## H₂* → 2 H* on MeCp-precovered Rh(211) (2.2 MeCp nm⁻²), 1.78 nm² cell
optB88-vdW//rev-vdW-DF2 results
remark: not checked against measurements; an adsorbed state may be short-lived; it may split as it lands
reaction energy E_rxn, non-interacting separate adsorbates: -0.54 eV

## SiH₃Cl* → SiH₃* + Cl* over Si-terminated NiSi₂(111) in the presence of 5.2 CH₂CHCH₂ per nm², 1.15 nm² cell
optB88-vdW//rev-vdW-DF2 results
remark: not checked against measurements; the surface itself rearranges; the layer has a lower arrangement that the search missed; the search may have missed a lower arrangement of the layer
reaction energy E_rxn, non-interacting separate adsorbates: -0.30 eV

## Ir(CH₂CHCH₂)₃* + H* → Ir(CH₂CHCH₂)₂* + CH₃CHCH₂* on Ir(100)
rev-vdW-DF2 results
remark: this method puts whole depositions too far uphill
reaction energy E_rxn, non-interacting separate adsorbates: -3.60 eV

## the reaction Al(CH3CH(CH2)CH3)* → Al* + CH3CH(CH2)CH3* on Al-terminated NiAl(100)
rev-vdW-DF2 results
remark: this method puts whole depositions too far uphill
reaction energy E_rxn, non-interacting separate adsorbates: -0.28 eV

## surface reaction BH(ads) → B(ads) + H(ads) on Pt(111)
optB88-vdW//rev-vdW-DF2 results
remark: not checked against measurements
reaction energy E_rxn, non-interacting separate adsorbates: 0.41 eV

## the reaction CH3CH2CH2CH2* → CH3CH2CH2CH* + H* on Si-terminated ZrSi2(021) (axes c < a < b)
rev-vdW-DF2 results
remark: not checked against measurements
reaction energy E_rxn, non-interacting separate adsorbates: 0.35 eV

## the reaction SiFI2* → SiFI* + I* on Co/Si-terminated CoSi2(110)
RPBE//rev-vdW-DF2 results
remark: not checked against measurements
reaction energy E_rxn, non-interacting separate adsorbates: -0.18 eV

## amorphous Hf2Si2O5N2, reaction Hf-O + H2 → Hf-H + H-O of one molecule with one Hf-O bond, mean over 3 typical bonds
rev-vdW-DF2 on r2SCAN+rVV10 geometries results
remark: the same calculation in r2SCAN+rVV10 missed its lab check on reaction energies; a learned potential made the glass; the search is unsure in glasses with a metal; at some sites the attacked bond doesn't fully break; at some sites the search may have missed a lower form
product-state energy with the free molecule plus empty glass as the zero of energy (negative = more stable): 1.76 eV

## bare bixbyite Y2O3(111), ligand transfer O* + Hacnac → O-H* + acnac* (acnac = 4-iminopent-2-en-2-olate), which hands acnac to a top Y atom (originally bonded to 5 O), 1.94 nm² cell
RPBE//r2SCAN+rVV10 results
remark: not checked against measurements; the ligand ends on another atom
ΔE_rxn (separated reactants → product): -1.23 eV

## (01-12) GaF₃ at the fivefold site, ligand transfer F* + AlCl(CH3)2 → Cl* + AlF(CH3)2, which hands Cl to a top Ga atom (originally bonded to 5 F; already with 1 Cl in place of as many F), 2.01 nm² cell
rev-vdW-DF2//r2SCAN+rVV10 results
remark: not checked against measurements; other bonds change too; the ligand ends on another atom
net reaction energy including product desorption, relative to the separated reactants: -0.64 eV

## a-Si₃N₄ surface model with 4.3 NH₂ sites and 4.3 NH sites per nm², etch step (*N)2SiF2 + HF(g) → (*N)SiF3 + *NH (HF breaking the Si-N back bond, with a neighbouring group of the surface as the proton's relay; once the site has reacted with 1 HF), at the Si that starts bonded to F at 1.59, F at 1.61, N at 1.73 and N at 1.75 Å, whose 1.73 Å bond breaks, 1.16 nm² cell
r2SCAN+rVV10 results
remark: not checked against measurements; its edge-sharing tetrahedra may be unusually reactive; one patch of a glass that a learned potential made; one site of one small amorphous model; the surface is metastable, as it has a lower form
ΔE (separated reactants → product): -0.26 eV

## reaction CCCCC* → CCC* + C2* on Al/Cu-terminated θ-CuAl₂(101)
r2SCAN+rVV10//rev-vdW-DF2 results
remark: not checked against measurements; the surface itself rearranges
reaction energy E_rxn, non-interacting separate adsorbates: 0.28 eV

## amorphous hydrogenated silicon carbonitride (a-SiCN:H) containing 21 at.% hydrogen (Si₄₆N₃₂C₂₆H₂₈ model), reaction Si-N + H2 → Si-H + H-N of one molecule with one Si-N bond, at one 1.74 Å bond picked as typical, with the attacked Si bonded to 2 N and 2 C, and the leaving N to 3 Si at angles of 90° and 129° to the bond
PBE0-D3(BJ) on r2SCAN+rVV10 geometries results
remark: the same calculation in r2SCAN+rVV10 missed its lab check on reaction energies; the glass is a bond-switching model; other bonds change too; this glass's gap and easiest reactions may be those of defects; the attacked bond doesn't fully break
product-state energy with the free molecule plus empty glass as the zero of energy (negative = more stable): 1.35 eV

## SiFI₂(ads) → SiI₂(ads) + F(ads) on tetragonal MoSi₂(110) (Mo/Si termination)
rev-vdW-DF2 results
remark: not checked against measurements
reaction energy E_rxn, non-interacting separate adsorbates: 0.71 eV

## mono-F-terminated Si(100)-(2×1) (one F bonded to each dimer atom), etch step (*Si)SiF3 + Cl(g) → *Si• + SiClF3(g) (Cl• breaking the last Si-Si back bond; once the site has reacted with 2 F2), 1.18 nm² cell
HSE06-D3(BJ)//r2SCAN+rVV10 with a ωB97M-V cluster correction results
remark: not checked against measurements; its electronic state is in doubt; without the halogen atom's spin-orbit coupling
reaction energy with products still adsorbed, relative to the separated reactants: -2.80 eV

## reaction Ta((CH3)3CN)(N(CH3)2)3(NH2)* → Ta((CH3)3CN)(N(CH3)2)3* + NH2* on N-terminated ε-TaN(10-11)
RPBE//rev-vdW-DF2 results
remark: this method puts whole depositions too far uphill
reaction energy E_rxn, non-interacting separate adsorbates: -1.26 eV

## the reaction cyclo[C(CH3)CH2CH2CH2CH2]* → cyclo[C(CH3)CH2CH2CH2CH]* + H* on Hf/N-terminated HfN(100)
rev-vdW-DF2 results
remark: not checked against measurements
reaction energy E_rxn, non-interacting separate adsorbates: 0.24 eV

## glassy GeSe, reaction Ge-Se + H2 → Ge-H + H-Se of one molecule with one Ge-Se bond, at one 2.52 Å bond picked as typical, with the attacked Ge bonded to 3 Se, and the leaving Se to 2 Ge at an angle of 109° to the bond
r2SCAN on r2SCAN+rVV10 geometries results
remark: the same calculation in r2SCAN+rVV10 missed its lab check on reaction energies; a learned potential made the glass; the attacked bond doesn't fully break; includes a lasting rearrangement of the glass
product-state energy with the free molecule plus empty glass as the zero of energy (negative = more stable): 1.25 eV

## reaction Ti(HN(CH3)2)(N(CH3)2)(NH2)(Cp)* → Ti(N(CH3)2)(NH2)(Cp)* + HN(CH3)2* on N/Ti-terminated TiN(100)
optB88-vdW//rev-vdW-DF2 results
remark: this method puts whole depositions too far uphill
reaction energy E_rxn, non-interacting separate adsorbates: -1.49 eV

## AlClF₂* → AlClF* + F* on the Al-terminated D0₂₃ ZrAl₃(110) surface
r2SCAN+rVV10//rev-vdW-DF2 results
remark: this method puts whole depositions too far uphill
reaction energy E_rxn, non-interacting separate adsorbates: 0.32 eV

## glassy As₂Se₃, reaction As-As + HCl → As-Cl + H-As of one molecule with one As-As bond, at one 2.53 Å bond picked for a low product, with the attacked As bonded to 2 Se and 1 As, and the leaving As to 1 Se and 2 As at angles of 85° and 95° to the bond
rev-vdW-DF2 on r2SCAN+rVV10 geometries results
remark: the same calculation in r2SCAN+rVV10 missed its lab check on reaction energies; a learned potential made the glass
product-state energy with the free molecule plus empty glass as the zero of energy (negative = more stable): -0.16 eV

## *SiHBr₃ → *SiBr₃ + *H on Mo₅Si₃(110) (Si-terminated)
rev-vdW-DF2 results
remark: not checked against measurements
reaction energy E_rxn, non-interacting separate adsorbates: -1.39 eV

## amorphous-phase InGaZnO₄ with a clean, unfunctionalized surface, etch step (*Br)(*OH)GaBr2 → the surface without it + GaBr3(g) (GaBr3 leaving; once the site has reacted with 3 HBr), at the Ga that starts bonded to O at 1.93, Br at 2.28, Br at 2.28 and Br at 2.39 Å, whose 1.93 Å bond breaks, 1.16 nm² cell
r2SCAN+rVV10 results
remark: not checked against measurements; one patch of a glass that a learned potential made
energy of reaction to form the isolated products: 2.33 eV
energy required to desorb the volatile reaction product: 2.27 eV

## the reaction SiH2Cl* → SiHCl* + H* on Si/Ti-terminated C54-TiSi2(131) (axes a < b < c)
r2SCAN+rVV10//rev-vdW-DF2 results
remark: not checked against measurements
reaction energy E_rxn, non-interacting separate adsorbates: -0.26 eV

## the reaction Si3H8* → SiH3SiH2SiH2* + H* on Si-terminated MnP-type RhSi(011) (axes b < a < c) precovered with 8.8 Cl per nm², 1.58 nm² cell
optB88-vdW//rev-vdW-DF2 results
remark: not checked against measurements
reaction energy E_rxn, non-interacting separate adsorbates: -1.20 eV

## clean germanium (001) surface with a 2×1 reconstruction, reaction SbCl3(g) → SbCl2* + Cl* (dissociative adsorption; the two halves go to opposite ends of two neighbouring dimers) at whichever two nearby dimer atoms give the lowest path (bare Ge and bare Ge), 2.56 nm² cell
HSE06-D3(BJ)//r2SCAN+rVV10 results
remark: not checked against measurements
best-site reaction energy, separated reactants to product (best of the sites found): -2.61 eV

## the reaction Mo(HN(CH3)2)(N(CH3)2)3(NH2)* → Mo(N(CH3)2)3(NH2)* + HN(CH3)2* on Mo/N-terminated β-Mo2N(001)
RPBE//rev-vdW-DF2 results
remark: this method puts whole depositions too far uphill
reaction energy E_rxn, non-interacting separate adsorbates: -1.49 eV

## I-transfer step Al(CH₃CH(CH₂)CH₃)3* + CuI* → Al(CH₃CH(CH₂)CH₃)3I* + Cu* on Al/Cu-terminated η2-CuAl(001) (b < c < a axis setting)
RPBE//rev-vdW-DF2 results
remark: this method puts whole depositions too far uphill; a pose with a barely broken bond is lower
reaction energy E_rxn, non-interacting separate adsorbates: 0.47 eV

## reaction Al(CH3)(Cp)* → Al(Cp)* + CH3* on Al/Ru-terminated RuAl(110)
optB88-vdW//rev-vdW-DF2 results
remark: this method puts whole depositions too far uphill; an adsorbate's ring lies on the surface, and has nearly left its metal
reaction energy E_rxn, non-interacting separate adsorbates: 0.41 eV

## amorphous LaAlO3, reaction La-O + HBr → La-Br + H-O of one molecule with one La-O bond, at one 2.43 Å bond picked as typical, with the attacked La bonded to 8 O, and the leaving O to 4 La at angles of 103°, 105° and 110° to the bond
PBE0-D3(BJ) on r2SCAN+rVV10 geometries results
remark: the same calculation in r2SCAN+rVV10 missed its lab check on reaction energies; a learned potential made the glass; other bonds change too; the search is unsure in glasses with a metal; the molecule falls apart with no barrier; the attacked bond doesn't fully break; includes a lasting rearrangement of the glass
product-state energy with the free molecule plus empty glass as the zero of energy (negative = more stable): 0.05 eV

## the reaction SiH2I2* → SiH2I* + I* on Co/Si-terminated CoSi(100) precovered with 20.5 Co per nm², 1.17 nm² cell
r2SCAN+rVV10//rev-vdW-DF2 results
remark: not checked against measurements; the energy of spin polarization is rev-vdW-DF2's; an adsorbed state may be short-lived; it may split as it lands; the slab's lower magnetic state isn't used
reaction energy E_rxn, non-interacting separate adsorbates: -3.08 eV

## otherwise H-covered 2×1 surface of 3C-SiC(001), reaction BH2* → BH* + H* (decomposition of an adsorbed fragment; the group's H moves to a surface Si atom that is bonded to its site) at the two atoms of one dimer (Si-BH2 and bare Si), 1.52 nm² cell
rev-vdW-DF2//r2SCAN+rVV10 results
remark: not checked against measurements; other bonds change too; the surface rearranged as it relaxed
reaction energy ΔE: -0.17 eV